Simulation summary

## a Si dangling bond (backed by two O and one Si) near the interface of SiO2 on Si(111), 1.4 Å into the amorphous SiO2 from interface 1, total charge 0, reaction: Si• + HF → Si-F + H
HSE06 results
remark: one path at one site in one model; the released atom ends up bonded, not free; not checked against measurements
E$_{a}$ (forward): 0.16 eV

## the reaction Mo(CH2CHCH2)Cp(CO)2* → Mo(CH2CHCH2)Cp(CO)* + CO* on Mo(110) precovered with 9.1 CO per nm², 1.75 nm² cell
harmonic transition-state theory on optB88-vdW//rev-vdW-DF2 results
remark: the same calculation in rev-vdW-DF2 missed its lab check on clean surfaces' barriers; any barrier to entering the layer is left out; may be too fast, as any rise to the separated fragments isn't counted
decadic logarithm of the reactive sticking coefficient at 300 °C in the absence of blocking by the layer: 0.0

## monoclinic P21/c Hf$_{0.25}$Zr$_{0.75}$O$_{2}$ with 12.5% cation-site Gd doping and 3.12% of O sites vacant for charge compensation, relaxed lattice parameters and positions (zero stress), one Zr$_{21}$Hf$_{7}$Gd$_{4}$O$_{62}$ SQS, no configurational averaging
HSE06 on r²SCAN+rVV10 geometries results
remark: not checked against measurements; 4f levels left out
computed bandgap energy (counting any defect levels): 5.15 eV

## the reaction HCOOH* → HCO* + OH* on Ir(111) precovered with 3.1 acac per nm², 1.61 nm² cell, acac: acetylacetonate
rev-vdW-DF2 results
remark: this method missed its lab check on clean surfaces' barriers; the layer has a lower arrangement that the search missed; counts from the reactant's rearranged layer; the top may be too high, as its layer is in a higher form than the reactant's; the search may have missed a lower arrangement of the layer; any barrier to entering the layer is left out
E$_{TS}$ relative to the gas-phase reactant: 0.22 eV

## monoclinic (P21/c) HfO$_{2}$ with Al on 6.25% and Gd on 6.25% of cation sites and compensating vacancies on 3.12% of O sites, relaxed lattice parameters and positions (zero stress), one Hf$_{28}$Al$_{2}$Gd$_{2}$O$_{62}$ SQS, no configurational averaging
r²SCAN results
orientationally averaged static dielectric constant, clamped cell: 18.4
ε$_{min}$^S (static, smallest principal value): 16.1
intermediate principal component of the static permittivity tensor (clamped): 18.7
largest principal static dielectric constant at fixed strain: 20.2

## a free-standing (110) film of 10 cation layers cut from zinc blende (F-43m) GaN, indexed on a 4.5 × 4.5 × 4.5 Å cell, 2×2 cell, with 3 H2O taken up on each face per 57 Å² cell
r²SCAN+rVV10 results
remark: not checked against measurements
surface stress f along the 6.37 Å cell axis (f > 0 for tension): 2.41 N/m
surface stress perpendicular to the 6.37 Å cell edge (tensile positive): 0.00 N/m
absolute in-plane shear surface stress parallel to the 6.37 Å cell edge: 0.11 N/m

## perovskite-type BaTiO$_{3}$ in which lanthanum replaces 2 of the barium atoms and gallium replaces 2 of the titanium atoms in 8 formula units, one SQS configuration, stress-free cell, SG Cm, axes ordered a ≤ b ≤ c (pseudocubic), single domain, 0 K, fixed strain
LDA results
remark: the same calculation in r2SCAN+rVV10 missed its lab check; seems to include a switch that may be irreversible; the cell is polar, so this may be a frozen ferroelectric's response
effective k value along a over ±1 MV/cm: 167
dielectric polarisation induced along a by a 1 MV cm⁻¹ field in the lower-permittivity sense: 11.37 μC/cm2
dielectric energy density under 1 MV/cm applied in the less polarizable sense along a: 4.44 J/cm³
a-axis polarisation induced by a field of 1 MV/cm in the more polarisable sense: 18.00 μC/cm2
stored energy density at 1 MV/cm along a (softer field polarity): 4.76 J/cm³

## amorphous In-Zn oxide (In:Zn = 1:2), O atom (bonded to 2 In and 2 Zn; 3.26 Å from the defect) at an O vacancy holding two H (charge 0; as two H on metals; the missing O was bonded to 2 In and 1 Zn; nearest metals Zn at 1.8 Å, In at 1.9 Å, In at 2.4 Å, In at 3.1 Å and Zn at 3.6 Å)
r²SCAN results
remark: not checked against measurements; a learned potential made the glass; with the core hole its sign may differ
initial-state contribution to the O 1s binding energy shift from the average over O atoms in the defect-free film: 0.47 eV
change in the atom's initial-state O 1s binding energy on introducing the defect: 0.18 eV

## amorphous InGaZnO4 with 6.9 OH per nm², gain peak (mostly the symmetric C-H stretch of CH3 bonded to C) in the infrared difference spectrum (after less before, reacting groups only, field normal to the surface, 20 cm-1 line width) of the step O-AlMe(OiPr)* + H2O → O-Al(OH)(OiPr)* + CH4 (earlier: AlMe2(OiPr) monomer binds at O-H and loses Me as CH4), 1.2 nm² cell
r²SCAN+rVV10 results
remark: such values missed their lab check in r2SCAN+rVV10; one small patch, and a learned potential made the glass; the product may have lower forms
harmonic wavenumber: 3027 1/cm

## atomic B on the Si-terminated hexagonal MoSi2(10-11) surface, 1.4 B atoms/nm², most stable site
rev-vdW-DF2 results
B local vibrational mode (LVM) frequency, lowest of three, host frozen: 356 1/cm
frequency ν of the second stiffest of the three localized B modes with the host held fixed: 590 1/cm
vibrational wavenumber of B in the frozen host (highest of its three modes): 768 1/cm

## amorphous 3:2:1 indium-gallium-zinc oxide, O atom (of a hydroxyl; neighbours Ga at 1.96 Å (which has 5 O), In at 2.21 Å (5 O), In at 2.46 Å (6 O); H at 0.974 Å; 0.97 Å from the defect) at an O vacancy holding two H (charge +2; as one H on metal and a hydroxyl; the missing O was bonded to 2 In and 2 Ga; nearest metals Ga at 1.7 Å, In at 2.3 Å, In at 2.4 Å, Ga at 2.6 Å and In at 3.5 Å)
r²SCAN ΔSCF results
remark: a learned potential made the glass; without the cell's charged background, about 0.2 eV higher per unit of positive charge
core-electron binding energy shift ΔCEBE of O 1s from the O mean in the defect-free film: 1.52 eV

## a 6-atom In cluster on monolayer MoSe2, unreacted with the surface
HSE06+D3(BJ)//r²SCAN+rVV10 results
remark: the same calculation in r2SCAN+rVV10 missed its lab check; a larger cell may hold a lower, longer shape
ΔE(upright or heaped − flat-lying): 0.31 eV